Relaxed structures from a DFT study of these cases:
- solid Cr(C10H12O2)(CO)3 (C10H12O2 has SMILES CC1(c2ccccc2)OCCO1); molecular crystal
- gaseous Cr(C10H12O2)(CO)3 (C10H12O2 has SMILES CC1(c2ccccc2)OCCO1)

They can include metastable forms, forms that only their symmetry keeps from distorting, and reference structures, such as a clean host or a free molecule. Many lattices were held, and may come from another functional.

The crystal (Cr(C10H12O2)(CO)3), relaxed in rev-vdW-DF2 with the lattice free:
{"group": "P-1", "cell": {"a": 7.113, "b": 7.143, "c": 13.812, "alpha": 76.13, "beta": 81.21, "gamma": 63.32}, "sites": [["C", "2i", 0.1715, 0.3257, 0.0962], ["C", "2i", 0.1989, 0.5973, 0.2582], ["C", "2i", 0.2208, 0.6361, 0.6609], ["C", "2i", 0.2385, 0.1376, 0.1835], ["C", "2i", 0.2458, 0.8267, 0.6373], ["C", "2i", 0.2876, 0.4948, 0.7539], ["C", "2i", 0.291, 0.8851, 0.958], ["C", "2i", 0.3071, 0.3426, 0.428], ["C", "2i", 0.3339, 0.8799, 0.7066], ["C", "2i", 0.3612, 0.6827, 0.3746], ["C", "2i", 0.3732, 0.5484, 0.8228], ["C", "2i", 0.3954, 0.7434, 0.7998], ["C", "2i", 0.4689, 0.8077, 0.8798], ["Cr", "2i", 0.4435, 0.4467, 0.3214], ["H", "2i", 0.0353, 0.4682, 0.1149], ["H", "2i", 0.14, 0.2827, 0.0306], ["H", "2i", 0.1549, 0.0247, 0.923], ["H", "2i", 0.1585, 0.5925, 0.6066], ["H", "2i", 0.1698, 0.0257, 0.1865], ["H", "2i", 0.2041, 0.9316, 0.5647], ["H", "2i", 0.2084, 0.1885, 0.2559], ["H", "2i", 0.2439, 0.7562, 0.9936], ["H", "2i", 0.279, 0.3417, 0.771], ["H", "2i", 0.3487, 0.9278, 0.0152], ["H", "2i", 0.3573, 0.0256, 0.6868], ["H", "2i", 0.4263, 0.4395, 0.8938], ["O", "2i", 0.0396, 0.7071, 0.2181], ["O", "2i", 0.2178, 0.281, 0.4975], ["O", "2i", 0.3045, 0.8412, 0.4047], ["O", "2i", 0.3521, 0.3735, 0.073], ["O", "2i", 0.4626, 0.0289, 0.1612]]}

A free molecule (13 C, 1 Cr, 12 H and 5 O atoms), relaxed in rev-vdW-DF2:
31
pbc="F F F"
H -2.192 2.494 -0.626
H -2.934 2.282 0.993
H -1.315 3.034 0.836
H -1.725 -0.856 3.229
H -0.597 -1.408 1.936
H -2.703 -1.996 0.846
H -3.569 -0.625 1.642
H 3.22 0.801 -2.413
H 1.033 0.153 -3.462
H 3.309 1.448 0.002
H -1.05 0.105 -2.063
H 1.201 1.409 1.382
O 3.263 -2.677 -2.062
O -0.589 -3.025 -0.543
O 2.498 -1.773 1.98
C 2.541 -1.944 -1.504
C 0.187 -2.148 -0.584
C 2.081 -1.396 0.952
O -1.115 0.629 1.941
O -2.258 -0.129 0.088
C -1.991 2.267 0.431
C -1.453 -0.754 2.171
C -2.611 -0.963 1.208
C -1.356 0.888 0.558
C 2.303 0.839 -1.825
C 1.064 0.474 -2.421
C 2.355 1.207 -0.465
C -0.107 0.448 -1.637
C 1.166 1.183 0.315
C -0.07 0.821 -0.262
Cr 1.411 -0.789 -0.64

A free molecule (13 C, 1 Cr, 12 H and 5 O atoms), relaxed in rev-vdW-DF2:
31
pbc="F F F"
H -2.926 -0.614 1.562
H -3.184 -2.087 0.572
H -1.955 -2.083 1.877
H -0.585 -2.808 -2.442
H 0.333 -1.3 -2.073
H -1.677 -0.274 -3.011
H -2.72 -1.621 -2.407
H 2.188 2.187 2.693
H 0.101 3.184 1.713
H 2.649 -0.258 2.433
H -1.491 1.727 0.434
H 1.024 -1.706 1.162
O 0.218 1.619 -2.663
O 3.353 -0.77 -1.307
O 3.268 3.338 -0.442
C 0.663 1.396 -1.602
C 2.591 -0.054 -0.78
C 2.535 2.445 -0.256
O -0.779 -2.147 -0.502
O -2.019 -0.264 -0.976
C -2.434 -1.478 1.093
C -0.607 -1.852 -1.903
C -1.83 -0.999 -2.201
C -1.393 -1.002 0.087
C 1.464 1.546 2.189
C 0.28 2.112 1.637
C 1.724 0.169 2.046
C -0.616 1.294 0.92
C 0.808 -0.65 1.328
C -0.368 -0.102 0.774
Cr 1.385 1.051 0.045

A free molecule (13 C, 1 Cr, 12 H and 5 O atoms), relaxed in rev-vdW-DF2:
31
pbc="F F F"
H 1.272 1.49 2.752
H 2.716 0.427 2.695
H 2.52 1.747 1.497
H 2.73 -2.584 -0.005
H 1.087 -2.127 -0.592
H 0.447 -3.043 1.581
H 2.009 -2.524 2.328
H -2.464 2.819 -1.672
H -3.072 1.826 0.553
H -0.168 2.487 -2.609
H -1.381 0.46 1.806
H 1.517 1.125 -1.323
O -3.891 -0.212 -2.628
O -1.782 -2.581 0.075
O 0.102 -1.292 -3.406
C -2.879 -0.091 -2.054
C -1.593 -1.524 -0.395
C -0.452 -0.742 -2.534
O 2.224 -0.617 0.328
O 0.614 -1.016 1.929
C 1.99 0.987 2.09
C 1.828 -1.999 0.215
C 1.23 -2.272 1.586
C 1.26 0.018 1.167
C -1.714 2.277 -1.097
C -2.059 1.718 0.165
C -0.42 2.094 -1.624
C -1.11 0.951 0.871
C 0.531 1.324 -0.9
C 0.204 0.762 0.352
Cr -1.296 0.115 -1.153
